First-principles data

Calculations on a neutral V-on-Mo antisite in V6MoFe (Pm-3) (32-atom cell, from the pure elements) with r2SCAN meta-GGA yield a defect formation energy of -0.17 eV.
With HSE12s, we obtain for TiMoSe4 (Cm) a density of states within about 0.4 eV of the Fermi level of 0.388 states/eV per atom.
Calculations on the (010) surface of TaNbMo2 (Cmm2) (6.9 Å film) with r²SCAN+SOC yield a work function of 4.72 eV.
Calculations on a two-dimensional structure of monoclinic In2GaTeSe2 (Cm, #8) (1L nanosheet) with r²SCAN+D3(BJ) yield an energy of formation of -0.51 eV/atom.
Calculations on a monoclinic SbTeSe(100) slab (C2/m, #12) (slab thickness = 6.3 Å) with PET-OMAD-S (machine-learned potential) yield a surface energy of 0.18 J/m2.
With r2SCAN meta-GGA, we obtain for a monoclinic LaCoC(010) slab (P21/c, #14) (slab thickness = 6.2 Å) a mean distance to the nearest neighbour of 2.041 Å, a distance between the film's outermost nuclei of 5.101 Å and a shortest distance between two atoms of 1.730 Å.
With r²SCAN+D3(BJ)-ATM, we obtain for Br substituting for Cl in a sheet of Y2GeCl2 (1 in 14) (remark: doubtful: it includes the strain energy of another functional's geometry) a substitution energy of 0.35 eV.
Calculations on a trigonal In2PSb(10-10) slab (P-3m1, #164) (slab thickness = 6.9 Å) with HSE06 hybrid DFT yield a work function of 4.02 eV.
Calculations on orthorhombic Sn3SiGe (Imma, #74) with r2SCAN meta-GGA yield an energy of formation of 0.12 eV/atom.
With r2SCAN meta-GGA, we obtain for an orthorhombic Nb2B3(001) slab (Cmcm, #63) (slab thickness = 7.8 Å) a surface energy of 3.12 J/m2.
With LDA+U, we obtain for orthorhombic magnesium orthovanadate (Mg3V2O8) (Cmce, #64) a calculated widest gap near the Fermi level of 3.688 eV and a calculated gap between filled and empty levels of 3.688 eV. In the lab, Mg3V2O8 (Cmce) shows an optical gap of 3.85 eV (fundamental absorption boundary, optical absorption).
Calculations on a tetragonal BaIn2Te4(100) slab (I422, #97) (slab thickness = 12.7 Å) with DFT-LDA yield an ionization energy of 5.61 eV.
With HSE06 hybrid DFT, we obtain for an antimony-on-germanium substitution (6-fold site) in monoclinic Ca3Mg4Ge4 (C2/m, #12) (1 out of 12) a density of states within about 0.4 eV of the Fermi level of 0.134 states/eV per atom.
Calculations on a vanadium-on-aluminum substitution in rhombohedral BiAlO3 (x_V = 25%) with DFT-LDA yield a net spin moment of the cell of 2 μB and a largest spin moment on one atom of 1.692 μB.
With r2SCAN meta-GGA, we obtain for monoclinic BeHg3Te3S (Pm, #6) a density of 7.173 g/cm³, a mean distance to the nearest neighbour of 2.527 Å, a lattice constant a of 7.450 Å, a lattice constant b of 4.416 Å, a lattice constant c of 7.620 Å and a β of the conventional cell of 108.7 °.
With HSE06 hybrid DFT, we obtain for the (010) surface of VW2GeSi5 (Fmm2) (20.4 Å film) (remark: doubtful: it includes the strain energy of another functional's geometry) a surface energy of 2.67 J/m2.